Simulation summary

Y2Sc4Al3InN10 (C2/m) by SevenNet-0 (machine-learned potential) → enthalpy of formation -1.38 eV atom⁻¹
CuAgAu₂Ga₄O₈ (C2/m) by HSE06 → enthalpy of formation -1.28 eV atom⁻¹
cerium yttrium rhodium phosphide Ce₃YRh₄P₄ (C2) by HSE06 → enthalpy of formation -1.50 eV atom⁻¹
Sn₃Ge₄S₃Te₄ (Cm) by BEEF-vdW (remark: doubtful: it includes the strain energy of another functional's geometry) → enthalpy of formation -0.23 eV atom⁻¹